DFT results

| Compound | System | Theory | C-H distance in the transition state (breaking bond) [Å] | Magnitude of the transition state's imaginary frequency (rigid slab) [cm-1] | Net Bader charge on the adsorbate in the transition state [e] | Zero-point correction to the forward barrier [eV] |
|---|---|---|---|---|---|---|
| CH$_2$CH* dissociation to CH$_2$C* + H* over the hexagonal MoSi$_2$(10$\bar{1}$1) surface with Si termination | - | rev-vdW-DF2 | 1.59 | 1081 | -1.41 | -0.18 |
| the reaction Ru(PhEt)(chd)* → Ru(cyclo[C(CHCH3)CHCHCHCHCH])(chd)* + H* on Ru(0001) precovered with 5.0 O per nm² | 1.59 nm² cell, PhEt: ethylbenzene, chd: 1,3-cyclohexadiene | rev-vdW-DF2 | 1.53 | 873 | 0.05 | -0.12 |